First-principles data

Crystal  System  Theory  Remark  log10 of the Eyring rate constant per bond (s⁻¹) at 80 °C and 1 M etchant
reaction of F⁻(aq) with the low-k SiOCH model cluster Si(CH3)F2-OSiH3 that breaks the Si–O bond  3 added explicit waters, c(etchant) = 1 mol/L, along the associative path  DLPNO-CCSD(T)/CBS//B3LYP-D4 plus ωB97M-V/SMD solvation  this method missed its lab check; the change with temperature is unreliable; rough, as its top isn't a saddle  -0.1